DFT results

Within DFT-r2SCAN, FeCoAl2 (I4/mmm) is found to have a field gradient Vzz (Al) of -0.44 ×10²¹ V/m², a field gradient's asymmetry (Al) of 0.00, a quadrupole coupling size (Al) of 1.55 MHz and a highest NQR line (Al) of 0.465 MHz.
The 99Ru Mössbauer spectrum of LaYRu (P21/c) was studied in DFT-r2SCAN, where its isomer shift against Ru metal (Ru) equals 0.27 mm/s, its quadrupole coupling (Ru) equals -0.29 mm/s, its field gradient Vzz (Ru) equals -3.74 ×10²¹ V/m² and its field gradient's asymmetry (Ru) equals 0.67.
Ga2MnSc6 (P-62m, No. 189) was studied in DFT-r2SCAN, where its mean field temperature equals 1100 K, its Curie Weiss temperature equals 1100 K and its magnon bandwidth equals 278 meV.
AmRbPS4 (P2_1/m, No. 11) was studied in r²SCAN+rVV10 shifted to the HSE06 gap, where its refractive index at long wavelengths equals 2.30, its electronic permittivity equals 5.30, its refractive index at 589 nm equals 2.62, its birefringence at long wavelengths equals 0.157, its birefringence at 589 nm equals 0.428 and its onset of direct absorption at 1 per μm equals 1.65 eV.
Ba4AgI2Br (P2/m) was studied in r²SCAN+rVV10, where its resistivity times mean free path along worst axis equals 66.6 ×10⁻¹⁶ Ω m².
Within DFT-r2SCAN, Pd2ErGe (Pnma, No. 62) is found to have a plasma frequency of 2.39 eV, a rms Fermi velocity of 3.68 ×10⁵ m/s, a resistivity times mean free path of 34.2 ×10⁻¹⁶ Ω m², a lowest plasma frequency of 2.03 eV, a highest plasma frequency of 2.87 eV and a resistivity times mean free path along best axis of 24.4 ×10⁻¹⁶ Ω m².
Within DFT-r2SCAN, SnMg2GeP4 (I-4, No. 82) is found to have a field gradient Vzz (Sn) of -0.21 ×10²¹ V/m², a field gradient's asymmetry (Sn) of 0.00, a field gradient Vzz (Ge) of 0.50 ×10²¹ V/m², a field gradient's asymmetry (Ge) of 0.00, a quadrupole coupling size (Ge) of 2.37 MHz and a highest NQR line (Ge) of 0.396 MHz.
ZnMnSc2 (P4/mmm, No. 123) was studied in DFT-r2SCAN, where its energy of formation equals -0.22 eV/atom.
MoYGe3 (P6_3/mmc, No. 194) was studied in DFT-r2SCAN, where its electrons per atom (filled shells, Y 4d) equals 2.0, its band centre from the Fermi level (filled shells, Y 4d) equals -3.65 eV, its electrons per atom (filled shells, Mo 4d) equals 5.5, its band centre from the Fermi level (filled shells, Mo 4d) equals -2.86 eV, its electrons per atom (filled shells, Ge 4s) equals 1.3 and its band centre from the Fermi level (filled shells, Ge 4s) equals -9.48 eV.
LaBaSb2Se6 (P2_1/c, No. 14) was studied in DFT-HSE06, where its calculated band gap equals 1.08 eV.
Within DFT-r2SCAN, AlZn5Cu6 (Cmmm, No. 65) is found to have an electrons per atom (filled shells, Cu 3d) of 9.8, a band centre from the Fermi level (filled shells, Cu 3d) of -3.59 eV, an electrons per atom (filled shells, Zn 3d) of 10, a band centre from the Fermi level (filled shells, Zn 3d) of -7.81 eV, an electrons per atom (filled shells, Al 3p) of 3.2 and a band centre from the Fermi level (filled shells, Al 3p) of -4.11 eV.
Within r²SCAN+rVV10, In2SiSeS2 (P-1, No. 2) is found to have a bulk modulus of 20 GPa.
Sc8MgC4 (C2/m) was studied in DFT-r2SCAN, where its volume equals 17.7 Å³/atom.
Mn2PbRbI8 (P-3, No. 147) was studied in r²SCAN+U+rVV10, where its energy of formation equals -0.80 eV/atom.
Within r²SCAN+rVV10, AgPF6 (R-3m, No. 166) is found to have a mean Bader charge (Ag) of 0.89 e, a mean Bader charge (P) of 4.00 e and a mean Bader charge (F) of -0.81 e.
MnTi3N (Cmcm, No. 63) was studied in DFT-r2SCAN, where its net moment equals 0.00 μB/atom.
C11H14O5 (P21) was studied in r²SCAN+rVV10, where its energy above hull equals 210 meV/atom, its cohesive energy equals 4.76 eV/atom and its density equals 1.48 g/cm³.
La3B2N4 (Immm, No. 71) was studied in DFT-r2SCAN, where its elastic constant (C11) equals 219 GPa, its elastic constant (C12) equals 72.8 GPa, its elastic constant (C13) equals 85.0 GPa, its elastic constant (C22) equals 319 GPa, its elastic constant (C23) equals 80.4 GPa and its elastic constant (C33) equals 295 GPa.
Within DFT-HSE06, K3NbO9P2 (P2_1/c, No. 14) is found to have a calculated least direct gap of 4.69 eV and a calculated band gap with spin-orbit coupling of 4.69 eV.
NbCoCuGa (F-43m) was studied in DFT-r2SCAN, where its volume equals 13.3 Å³/atom.
ScCu2As2 (P-3m1) was studied in DFT-r2SCAN, where its plasma frequency equals 4.80 eV, its rms Fermi velocity equals 6.16 ×10⁵ m/s, its resistivity times mean free path equals 13.7 ×10⁻¹⁶ Ω m², its lowest plasma frequency equals 4.72 eV, its highest plasma frequency equals 4.84 eV and its resistivity times mean free path along best axis equals 13.4 ×10⁻¹⁶ Ω m².
Within DFT-r2SCAN, Hg3Gd (P6_3/mmc, No. 194) is found to have a largest spin moment within a sphere of 7.20 μB.
olivine-type TbNaGeO4 was studied in DFT-r2SCAN, where its distance to the next valence band equals 0.00 eV.
Within r²SCAN+rVV10, C17H22O5S (P1) is found to have a mean Bader basin volume (C) of 8.6 Å³, a mean Bader basin volume (H) of 6.2 Å³, a mean Bader basin volume (O) of 15.7 Å³ and a mean Bader basin volume (S) of 27.4 Å³.
GaCuTe4Cl4 (P2_1/c, No. 14) was studied in r²SCAN+rVV10 shifted to the HSE06 gap, where its refractive index at long wavelengths equals 2.71, its electronic permittivity equals 7.36, its refractive index at 589 nm equals 3.15, its birefringence at long wavelengths equals 0.722, its birefringence at 589 nm equals 1.332 and its onset of direct absorption at 1 per μm equals 1.78 eV.
Within r²SCAN+rVV10, Cu2KCs3As2 (Pm, No. 6) is found to have a distance to the next valence band of 0.54 eV.
K3Np2ZrS6 (C2/m) was studied in DFT-HSE06, where its calculated least direct gap equals 0.34 eV.
Within DFT-r2SCAN, Rh2NdB2C (I4/mmm, No. 139) is found to have a mean Bader charge (Nd) of 1.78 e, a mean Bader charge (Rh) of -0.47 e, a mean Bader charge (B) of 0.75 e and a mean Bader charge (C) of -2.35 e.
Within DFT-r2SCAN, GaZrHf2 (P4/mmm, No. 123) is found to have a mean Bader basin volume (Hf) of 19.4 Å³, a mean Bader basin volume (Zr) of 18.0 Å³ and a mean Bader basin volume (Ga) of 23.4 Å³.
Within DFT-r2SCAN, Hf4InGaC2 (P-6m2) is found to have an interband ε2 (3 eV) of 12 and an interband ε2 (5 eV) of 8.9.
Within DFT-r2SCAN, Mn2YbSi2 (I4/mmm, No. 139) is found to have an interband ε2 (0.5 eV) of 42, an interband ε2 (0.75 eV) of 29, an interband ε2 (1 eV) of 11, an interband ε2 (1.25 eV) of 14, an interband ε2 (1.5 eV) of 13 and an interband ε2 (2 eV) of 22.
Within DFT-r2SCAN, Ga4AuRh3La2 (P-4m2, No. 115) is found to have a wavelength (dip in reflectance) of 650 nm and a reflectance (dip in reflectance) of 52 %.